Calculated properties

Rh₃In₃Bi₄ (Im-3m) by r²SCAN+rVV10 → mass per unit volume 10.87 g cm⁻³, E_hull (compound itself excluded from the hull) 136 meV per atom, cohesive energy 3.74 eV per atom, electronic density of states at the Fermi level N(EF) 0.64 per eV per atom